DFT results

When ThCu₂ (P6/mmm) is calculated with PET-OMat-S (machine-learned potential), the lowest ω_opt(Γ) (< 0 if imaginary) is 118.7 cm-1.
We ran GFN1-xTB (tight binding) on Ge₉Sn (Imm2) and found that its lowest ω_opt(Γ) (< 0 if imaginary) is 44.20 cm-1.
When Sn₄Se₅S₃ (Cm) is calculated with PBE+D3(BJ), the lowest ω_opt(Γ) (< 0 if imaginary) is 58.71 cm-1.
When ScCdInO₄ (R3m) (external pressure of 5 GPa) is calculated with GGA-PBEsol, the lowest ω_opt(Γ) (< 0 if imaginary) is 51.67 cm-1, the mean clamped-ion dielectric constant is 4.909 and the polarization-averaged long-wavelength refractive index is 2.216.
We ran MACE-MPA-0 (machine-learned potential) on BaAu₄P₂ (R3̄m) and found that its lowest ω_opt(Γ) (< 0 if imaginary) is -38.47 cm-1.
When ilmenite-type LiTaO3 (R-3) is calculated with GGA-PBE, the lowest ω_opt(Γ) (< 0 if imaginary) is 111.0 cm-1.
We ran PET-OMat-S (machine-learned potential) on WNbIr2Co4 (Amm2) and found that its lowest ω_opt(Γ) (< 0 if imaginary) is 98.42 cm-1.
When Al₂PAs (R3m) is calculated with revPBE+D3(BJ), the lowest ω_opt(Γ) (< 0 if imaginary) is 86.74 cm-1.
We ran rev-vdW-DF2 on B₂S₃ (R3̄c) and found that its lowest ω_opt(Γ) (< 0 if imaginary) is 46.50 cm-1.
When C (R3̄m) (-2% biaxial strain parallel to (0001)) is calculated with DFT-LDA, the lowest ω_opt(Γ) (< 0 if imaginary) is 29.88 cm-1.
When NbMoN₂ (P6̄m2) is calculated with PW91, the lowest ω_opt(Γ) (< 0 if imaginary) is 155.9 cm-1.
We ran PET-OMAD-S (machine-learned potential) on rhombohedral Sb (R3̄m) and found that its lowest ω_opt(Γ) (< 0 if imaginary) is 92.23 cm-1.